Calculated properties

In experiments on Pb3V2O8 (P21/c), the formation enthalpy is -2374 kJ/mol (298 K).
Task: estimate the r2SCAN result for Pb3V2O8 [R-3m].
Answer: formation energy -2.05 eV atom⁻¹

Task: estimate the r2SCAN result for Ruddlesden–Popper Ba3O7Zr2.
Answer: formation energy -3.47 eV atom⁻¹

Q: What does r2SCAN give for lanthanum yttrium oxide (LaYO3) [Ibca]?
A: The formation energy is -3.75 eV atom⁻¹.

Task: estimate the r2SCAN result for O3Tl2Zr [Pnma].
Answer: formation energy -2.16 eV atom⁻¹

Task: estimate the PBEsol result for Ge3Ti3V2 [P6_3/mcm].
Answer: formation energy -0.68 eV atom⁻¹

Q: What does r2SCAN give for SSe2Zn3 [Cc]?
A: The formation energy is -0.89 eV atom⁻¹.

Task: estimate the r2SCAN result for La2Ga6Al [P-3m1].
Answer: formation energy -0.58 eV atom⁻¹

Task: estimate the r2SCAN+D4 result for BiGeTe3 [P-31m].
Answer: formation energy -0.19 eV atom⁻¹

Task: estimate the r2SCAN+rVV10 result for BiSc4Te3 [P-3m1].
Answer: formation energy -1.23 eV atom⁻¹

Task: estimate the r2SCAN+rVV10 result for Ca3AlAs3 [Pnma].
Answer: formation energy -1.27 eV atom⁻¹

Task: estimate the r2SCAN result for Al3Cu2 [P-3m1].
Answer: formation energy -0.19 eV atom⁻¹

Task: estimate the r2SCAN result for Al3CuY2 [R-3m].
Answer: formation energy -0.51 eV atom⁻¹

Task: estimate the r2SCAN result for La5Os2O12 [C2/m].
Answer: formation energy -2.88 eV atom⁻¹

Q: What does r2SCAN+U give for GeNiO6Te [P-31c]?
A: The formation energy is -1.43 eV atom⁻¹.

Task: estimate the r2SCAN result for BiPbTl [Imm2].
Answer: formation energy 0.01 eV atom⁻¹

In the lab, LaSi (Pnma) shows a formation enthalpy of -130 kJ/mol (298 K).
Q: What does r2SCAN give for LaSi [Cmcm]?
A: The formation energy is -0.81 eV atom⁻¹.

Q: What does r2SCAN give for Ga2MgZr [P4/mmm]?
A: The formation energy is -0.48 eV atom⁻¹.

Task: estimate the r2SCAN result for MgNbRu2 [P4/mmm].
Answer: formation energy -0.31 eV atom⁻¹

Task: estimate the r2SCAN result for CoLa4Sn [F-43m].
Answer: formation energy -0.28 eV atom⁻¹

Task: estimate the r2SCAN result for Li2AcPd3 [P6/mmm].
Answer: formation energy -0.61 eV atom⁻¹

Task: estimate the r2SCAN result for ErInSc [P6_3/mmc].
Answer: formation energy -0.48 eV atom⁻¹

Q: What does r2SCAN give for CaPdCu4 [Cmmm]?
A: The formation energy is -0.26 eV atom⁻¹.

Experiment gives CaI2 (P-3m1) a formation enthalpy of -536.8 kJ/mol (298.15 K).
Q: What does r2SCAN+rVV10 give for CaI2 [P-3m1]?
A: The formation energy is -1.85 eV atom⁻¹.

Task: estimate the r2SCAN result for NbO6Ti2 [C2].
Answer: formation energy -3.09 eV atom⁻¹

Task: estimate the r2SCAN result for Fe4Pt [R-3m].
Answer: formation energy -0.17 eV atom⁻¹

Task: estimate the r2SCAN result for Ga2Si2O7 [P21/c].
Answer: formation energy -2.56 eV atom⁻¹

Task: estimate the r2SCAN result for vanadium (V) [Im-3m].
Answer: formation energy 0.00 eV atom⁻¹

Task: estimate the r2SCAN result for Mn3FeP4 [Pm].
Answer: formation energy -0.53 eV atom⁻¹

Task: estimate the r2SCAN result for Cu2O2Sr [I4_1/amd].
Answer: formation energy -1.52 eV atom⁻¹

Task: estimate the r2SCAN result for As2BaP [C2/m].
Answer: formation energy -0.78 eV atom⁻¹

Task: estimate the r2SCAN result for Ga2GeTe [I-42d].
Answer: formation energy -0.24 eV atom⁻¹

Task: estimate the r2SCAN+D4 result for AsSe2Te [P1].
Answer: formation energy -0.04 eV atom⁻¹